First-principles data

MgCo2F6 in P-31m was studied in PBEsol+DMFT, where its maximum PM-phase persistent d-shell moment equals 2.923 Bohr magnetons and its largest equal-time local magnetic moment of any d shell equals 2.936 Bohr magnetons.
GeCu3O4 in Pc was studied in PBEsol+DMFT, where its maximum PM-phase persistent d-shell moment equals 0.011 Bohr magnetons, its largest equal-time local magnetic moment of any d shell equals 0.269 Bohr magnetons and its m*/m_band equals 1.000.
Within PBEsol+DMFT, Mn2CuGa in P4/mmm is found to have a maximum PM-phase persistent d-shell moment of 2.902 Bohr magnetons and a largest equal-time local magnetic moment of any d shell of 3.220 Bohr magnetons.
Within PBEsol+DMFT, BC2V6 in R-3 (under biaxial strain of +0.5% in the (0001) plane) is found to have a maximum PM-phase persistent d-shell moment of 0.147 Bohr magnetons, a largest equal-time local magnetic moment of any d shell of 1.777 Bohr magnetons and a m*/m_band of 1.189.
NiAg2Cu4 in R3m was studied in PBEsol+DMFT, where its maximum PM-phase persistent d-shell moment equals 0.291 Bohr magnetons, its largest equal-time local magnetic moment of any d shell equals 1.008 Bohr magnetons and its m*/m_band equals 1.629.
TiTa2VS8 in P2/m (fixed HfTa2VS8 cell) was studied in PBEsol+DMFT, where its maximum PM-phase persistent d-shell moment equals 1.853 Bohr magnetons, its largest equal-time local magnetic moment of any d shell equals 2.370 Bohr magnetons and its m*/m_band equals 2.727.
Within PBEsol+DMFT, MnFe2Ga3 in Cmmm is found to have a maximum PM-phase persistent d-shell moment of 2.655 Bohr magnetons and a largest equal-time local magnetic moment of any d shell of 3.021 Bohr magnetons.
NbSeS in Pm was studied in PBEsol+DMFT, where its maximum PM-phase persistent d-shell moment equals 0.240 Bohr magnetons, its largest equal-time local magnetic moment of any d shell equals 1.700 Bohr magnetons and its m*/m_band equals 1.137.